Calculated properties

[r²SCAN] B5P2As2Sb [R3m]: formation energy = -0.08 eV/atom
[LDA] Sc5Co4Fe [P4/mmm] (remark: doubtful: it includes the strain energy of another functional's geometry): formation energy = -0.27 eV/atom
[rev-vdW-DF2] Ba2AgAu4Bi3 [P-4m2] (remark: without LO-TO splitting): highest zone-center phonon = 126 cm-1
[LDA] SrLaAg2P2 [P-3m1]: density of states within about 0.2 eV of the Fermi level = 0.378 states/eV per atom
[PET-OMAD-S (machine-learned potential)] Pb6CdS7 [I4/mmm]: volume = 25.0 Å³/atom
[HSE06] As4Se3O4 [Amm2]: formation energy = -0.28 eV/atom
[r²SCAN+D3(BJ)] MgNb2O2F8 [C2/m] (remark: doubtful: two programs disagree under rVV10): lattice constant c = 7.744 Å
[r²SCAN] NbCo2Cu [Fm-3m], on the lattice of NbCo2Al: magnetic moment = 0.53 μB/atom
[PET-OMat-S (machine-learned potential)] Hg2MnZnS2Se2 [Cm] (remark: not the ground state): volume = 25.5 Å³/atom
[DD-RSH-CAM] CsKLi2S2 [P4mm], on the lattice of CsKLi2Se2: theoretical smallest direct gap = 4.137 eV
[r²SCAN] CaAuZn3 [I4mm]: lowest optical phonon at the zone centre (negative if imaginary) = 68.06 cm⁻¹
[LDA] W2MoS5Se [Cm]: theoretical smallest direct gap = 1.479 eV
[r²SCAN] TiGaB [P-6m2], +0.5% biaxial strain in the (0001) plane: volume = 12.3 Å³/atom
[PET-OMAD-S (machine-learned potential)] GeS2 (germanium disulfide) [Fdd2], -1.6% uniaxial strain along [010]: energy relative to the unstrained cell = 1.094 meV/atom, uniaxial stress, positive in tension = -0.829 GPa
[r²SCAN] Zn2Si2P3Sb [C2] (remark: without LO-TO splitting): highest zone-center phonon = 472 cm-1
[r²SCAN] K2SrTa2O7 [I4/mmm], at 9 GPa: static dielectric constant = 28.1